| Crystal | Symmetry | System | Method | Remark | Result |
|---|---|---|---|---|---|
| CsCl-type caesium auride | - | +2% uniaxial deformation along [110] | DFT-PBE | - | lowest optical phonon at the zone centre (negative if imaginary) 42.48 cm⁻¹; mean electronic relative permittivity 4.914 |
| NiPdSi$_2$ | Pmn2$_1$ | -3% uniaxial deformation along [010] | DFT-PBE | - | density of states within about 0.2 eV of the Fermi level 0.269 states/eV per atom; uniaxial stress, positive in tension -5.766 GPa |
| pyrite-type palladium diselenide | - | - | DFT-r2SCAN | - | density of states within about 0.4 eV of the Fermi level 0.550 states/eV per atom |
| MoWSTe$_3$ | P3m1 | - | GW (G0W0@PBE) | doubtful: the step to a band edge, which was taken from another method's bands, may not hold here | calculated band gap 0.6 eV |